Simulation summary

formula	system	functional	remark	result
OH-terminated amorphous SiO2 (4.1 OH nm⁻²)	reaction O-H* + Si(OH)(OtBu)3 → O-Si(OH)(OtBu)2* + tBuOH (Si(OH)(OtBu)3 = tris(tert-butoxy)(hydroxy)silane), 1.45 nm² supercell	ωB97M-V//r2SCAN+rVV10	not checked against measurements; one patch of a glass that a learned potential made; the slab has a lower form	reaction energy (from the separated reactants to the adsorbed products) -1.55 eV; reaction energy (from the separated reactants to the separated products) -1.08 eV; desorption energy of the gaseous product 0.46 eV
amorphous phase of InGaZnO4 (270 K/ps quench)	O atom (bonded to 2 Ga and 1 Zn; to 2 Ga and 2 Zn without the defect; 3.58 Å from the defect) at an O vacancy (charge +2; the missing O was bonded to 1 In, 1 Ga and 1 Zn; nearest metals Zn at 2.1 Å, In at 2.5 Å, Ga at 3.0 Å, Ga at 3.1 Å and Ga at 3.5 Å)	LAK on r2SCAN geometries	such values missed their lab check; a learned potential made the glass	quadrupole coupling C_Q of ¹⁷O -3.03 MHz